First-principles data

GFN1-xTB (tight binding) run on ordered CoGe0.25Si0.75 in Pmc21 (remark: doubtful: it relaxed to a cell whose proportions differ from the given one's by over 8%) finished: shear modulus (Hill average) = 59.10 GPa, Young's modulus (Hill average) = 158.4 GPa